We ran DFT-LDA on a neutral Y vacancy in Y6In2NO [Fm-3m] (40-atom cell, from the pure elements) (remark: doubtful: it includes the strain energy of another functional's geometry) and found that its defect formation energy is 2.17 eV. We ran SOGGA11 on a neutral missing nickel atom (VNi) (next to 2 Fe, 8 Ni and 2 Pt) in Ni$_{12}$Pt$_2$FeMn [P4/mmm, No. 123] (32-site supercell, all Δμ = 0 relative to the elemental phases) (remark: doubtful: it includes the strain energy of another functional's geometry) and found that its defect formation energy is 0.83 eV. When a neutral native selenium interstitial (Se$_{i}$) in Zr$_5$Sb$_3$Se [P6$_3$/mcm, No. 193] (36-site supercell, all Δμ = 0 relative to the elemental phases) is calculated with HSE (remark: doubtful: it includes the strain energy of another functional's geometry), the defect formation energy is 2.68 eV. When a neutral missing gold atom (VAu) (9-fold site) in Au$_4$Ca$_3$Ge$_2$ [C2/m, No. 12] (36-site supercell, all Δμ = 0 relative to the elemental phases) is calculated with PET-OMat-S (machine-learned potential), the defect formation energy is 1.30 eV. When a neutral Mg-on-Ag antisite in BaMg6Ag2 [P4/mmm] (36-atom cell, from the pure elements) is calculated with r²SCAN, the defect formation energy is 0.54 eV. When a neutral interstitial oxygen atom (O$_{i}$) in Y$_6$As$_5$Bi [C2/m, No. 12] (36-site supercell, all Δμ = 0 relative to the elemental phases) is calculated with HSE (remark: doubtful: it includes the strain energy of another functional's geometry), the defect formation energy is -1.59 eV. We ran r²SCAN+D3(BJ)-ATM on a neutral Al vacancy (site 2 of 2) in In4GaAl2As7 [R3m] (42-atom cell, from the pure elements) (remark: doubtful) and found that its defect formation energy is 3.82 eV. We ran r²SCAN on neutral antisite platinum on the iron sublattice (PtFe) in PtFe$_4$Hf [F$\bar{4}$3m, No. 216] (24-site supercell, all Δμ = 0 relative to the elemental phases) and found that its defect formation energy is -0.91 eV. We ran HSE on a neutral native tellurium interstitial (Te$_{i}$) in ZnY$_8$Te$_4$Se$_3$ [R$\bar{3}$m, No. 166] (32-site supercell, all Δμ = 0 relative to the elemental phases) (remark: doubtful: it includes the strain energy of another functional's geometry) and found that its defect formation energy is 1.01 eV. We ran r²SCAN on a neutral missing chromium atom (VCr) in CrMoWC$_3$ [P3m1, No. 156] (24-site supercell, all Δμ = 0 relative to the elemental phases) and found that its defect formation energy is 5.29 eV. When a neutral native nickel interstitial (Ni$_{i}$) in Ni$_2$RhSc$_4$ [R$\bar{3}$m, No. 166] (28-site supercell, all Δμ = 0 relative to the elemental phases) is calculated with HSE (remark: doubtful: it includes the strain energy of another functional's geometry), the defect formation energy is -0.99 eV. When neutral antisite phosphorus on the gallium sublattice (PGa) (site 3 of 4) in Ga$_2$NP [Cm, No. 8] (32-site supercell, all Δμ = 0 relative to the elemental phases) is calculated with WC (remark: doubtful: it includes the strain energy of another functional's geometry), the defect formation energy is 1.61 eV. When a neutral missing rhodium atom (VRh) (next to 4 Hf, 1 Mg and 3 Zn) in ZnRh$_4$Hf$_2$Mg [R$\bar{3}$m, No. 166] (32-site supercell, all Δμ = 0 relative to the elemental phases) is calculated with TM (remark: doubtful: it includes the strain energy of another functional's geometry), the defect formation energy is 2.78 eV. When a neutral missing chlorine atom (VCl) in CdSrCs$_2$Cl$_6$ [Fm$\bar{3}$m, No. 225] (30-site supercell, all Δμ = 0 relative to the elemental phases) is calculated with mBEEF (remark: doubtful: it includes the strain energy of another functional's geometry), the defect formation energy is 3.88 eV. When a neutral missing indium atom (VIn) (11-fold site) in In$_5$IrZr [P4/mmm, No. 123] (28-site supercell, all Δμ = 0 relative to the elemental phases) is calculated with vdW-DF-C09 (remark: doubtful: it includes the strain energy of another functional's geometry), the defect formation energy is 1.04 eV. We ran r²SCAN on neutral antisite silver on the aluminum sublattice (AgAl) (next to 6 Al and 6 Cu) in Al$_2$Cu$_3$Ag$_2$ [R3m, No. 160] (28-site supercell, all Δμ = 0 relative to the elemental phases) and found that its defect formation energy is 0.40 eV.